First-principles data

zinc thallium gallium oxide ZnTlGaO4 (space group R3m), neutral antisite Tl on the Ga sublattice, 28-atom cell
functional: DFT-PBE
average outward breathing displacement of the defect's nearest neighbours: 0.190 Å
greatest distance moved by any host atom: 0.199 Å

CaMgF4 (space group I41md), Au substituting for Ca, 1 in 4
functional: PBE+D3
remark: doubtful: it includes the strain energy of another functional's geometry
energy of substitution: 9.59 eV

palladium nickel germanide PdNiGe2 (space group Pmm2)
functional: DFT (r2SCAN)
remark: doubtful: it includes the strain energy of another functional's geometry
formation energy per atom: -0.21 eV/atom

rock-salt AsLa, (001) surface plane, 9.3 Å film
functional: PBE+SOC
VBM depth below vacuum: 3.72 eV

MgSSeTe2Zn3 (space group Pm)
functional: PET-OMat-S (machine-learned potential)
formation energy per atom: -0.70 eV/atom

MgSbSe3 (space group R-3)
functional: PBE+D3(BJ)
hole effective mass (harmonic mean over directions): 0.905 m₀

rock-salt NZr, neutral N self-interstitial, 32-atom cell, N-rich
functional: PET-OMat-S (machine-learned potential)
formation energy E_f: 2.87 eV

As2Cu2Mg3Te (space group P4/mmm), Bi at the Te position, 1 in 4
functional: PET-MAD-S 1.6 (machine-learned potential)
energy of substitution: 1.66 eV

intermetallic CoCu (space group P-6m2), (11-20) surface plane, 6.1 Å film
functional: WC
DOS near EF (about ±0.2 eV): 1.123 states/eV per atom
spin polarisation in the vicinity of the Fermi level: -71.81 %
largest local magnetic moment (spin contribution): 1.859 Bohr magnetons

w-BN (space group P6_3mc), (11-20) surface plane, 7.6 Å film
functional: DFT (LDA)
VBM depth below vacuum: 6.94 eV

intermetallic ScZn3 (space group P6_3/mmc), (0001) surface plane, 6.5 Å film
functional: DFT-PBEsol
surface energy γ: 1.28 J/m²

cubic Li3Sb, neutral interstitial H, 32-atom cell
functional: DFT (LDA)
calculated maximum bandgap in the neighbourhood of the Fermi energy: 0.257 eV
calculated HOMO-LUMO gap: 0.000 eV
expt.: undoped Li3Sb (β, Fm-3m): band gap = 1.25 eV

Mg7CdZn2S6Se4 (space group P1)
functional: HSE06@PBE
calculated energy gap: 3.09 eV

CuPt-ordered InGaAs2 (space group R3m), (11-20) surface, 10.4 Å film
functional: r2SCAN+D4
VBM depth below vacuum: 5.12 eV

ClMg2P (space group P3m1), (11-20) surface plane, 7.9 Å film
functional: TPSS
EA: 3.24 eV

titanium tin oxide Ti2SnO6 (space group C222)
functional: DFT-PBE
formation energy per atom: -2.46 eV/atom

CuI2O2Sr2, La at the Sr position in a sheet, 25% La
functional: DFT-PBE
work function: 4.54 eV

TiSbSe2Te2 (space group Pm), sheet, 2 layers
functional: LDA+SOC
calculated energy gap: 0.00 eV

molybdenum cobalt nickel silicide MoCoNiSi3 (space group R3m)
functional: PET-OMat-S (machine-learned potential)
bulk modulus B0: 170 GPa

molybdenum tungsten oxide MoW2O9 (space group Cmmm)
functional: PBE0
remark: doubtful: it includes the strain energy of another functional's geometry
mixing enthalpy with respect to P6/mmm WO3 and P6/mmm MoO3: 1.110 meV/atom

MoSi2-type Ti2Zn (space group I4/mmm), (110) surface, 6.4 Å film
functional: RPBE
DOS near EF (about ±0.2 eV): 1.562 states/eV per atom

Bi2InSbTe6, neutral Te vacancy (next to 4 Bi, 1 In and 1 Sb) in a sheet, 20-atom cell
functional: DFT-PBE
remark: doubtful
work function: 4.53 eV

STe2Zn3 (space group I-4m2), (100) surface plane, 6.3 Å film
functional: DFT-PBEsol
EA: 3.92 eV

fluorite CdF2
functional: DFT-PBEsol
static dielectric constant κ: 8.2
expt.: static permittivity = 8.33 (300 K, 100 kHz to 10 MHz)